First-principles data

crystal; system; functional; Mn–O(oxo) bond distance [Å]; Mn–O(hydroxide) bond distance [Å]
aqueous-phase [MnO3(OH)]; tetrahedral geometry, singlet state; B3LYP-D4/C-PCM with no outer waters; 1.563; 1.738